DFT results

Formula; Symmetry; System; Functional; Remark; Result
tetragonal ordered W0.5Mo0.5O3; P4cc; -; AM05; doubtful; hole mass (harmonic mean over directions) 1.749 m_e
Sn3SSe5; -; nanosheet; revPBE; -; hole mass (harmonic mean over directions) 0.399 m_e
monoclinic ordered Ge0.25Si0.75O2; C2/m; -; r2SCAN; -; hole mass (harmonic mean over directions) 1.258 m_e
Sb2Te3; -; sheet; r2SCAN; -; hole mass (harmonic mean over directions) 0.740 m_e
cubic cadmium fluoride; -; ε_[110] = -1.5%, uniaxial; PBEsol+SOC; doubtful; hole mass (harmonic mean over directions) 2.793 m_e
thortveitite-type indium germanate; C2/m; ε_[001] = -1.2%, uniaxial; PBE+D3; -; hole mass (harmonic mean over directions) 1.281 m_e
tetragonal cesium sodium lanthanum chloride (Cs2NaLaCl6); P4/mmm; 2 GPa; PBEsol; doubtful; hole mass (harmonic mean over directions) 3.991 m_e
tetragonal silica (SiO2); I4_1/amd; -; optB88-vdW; doubtful; hole mass (harmonic mean over directions) 2.497 m_e
orthorhombic TiLaNO2; Pmma; -; r2SCAN; -; hole mass (harmonic mean over directions) 0.498 m_e
orthorhombic MgBaTe2O7; Ama2; ε_[100] = +1.5%, uniaxial; PBEsol; doubtful; hole mass (harmonic mean over directions) 1.864 m_e
trigonal LuYLa2O6; P3m1; -3% equibiaxial strain in (0001); PBE; -; "hole mass (harmonic mean over directions) 1.651 m_e; energy relative to the unstrained cell 20.83 meV/atom; mean in-plane stress, positive in tension -7.713 GPa"
cubic NiKCsF6; F-43m; -; PBEsol; -; hole mass (harmonic mean over directions) 4.667 m_e
tetragonal ordered PbHf0.5Ti0.5O3; P4mm; -; SCAN; -; hole mass (harmonic mean over directions) 0.568 m_e
trigonal ordered Hg0.25Mg0.75S0.5Se0.5; P3m1; -; LDA; -; hole mass (harmonic mean over directions) 0.312 m_e
BiSb5Se3Te6; -; nanosheet, +0.75% uniaxial strain along the shortest lattice vector; revPBE+D3(BJ); -; hole mass (harmonic mean over directions) 0.403 m_e
monoclinic Bi2Zn3S2Cl8; C2/m; -; r2SCAN+rVV10; -; hole mass (harmonic mean over directions) 1.581 m_e